First-principles data

Task: estimate the PBE bands corrected to HSE06 with PBE electron-phonon scattering, in an energy-diffusion equation result for 10 µm of 3C-SiC, doped to 3.5e15 cm⁻³.
Answer: field required for an electron-initiated impact ionization coefficient of 10⁴/cm 1.27 MV/cm

Task: estimate the PBE bands corrected to HSE06 with PBE electron-phonon scattering, in an energy-diffusion equation result for a 21 µm, 2×10¹⁵ cm⁻³ doped 3C-BN drift region.
Answer: field required for an electron-initiated impact ionization coefficient of 10⁴/cm 7.37 MV/cm

Q: What does PBE bands corrected to HSE06 with PBE electron-phonon scattering, in an energy-diffusion equation give for a 17 µm, 2×10¹⁵ cm⁻³ doped 3C-BN drift region?
A: The field required for an electron-initiated impact ionization coefficient of 10⁴/cm is 7.37 MV/cm.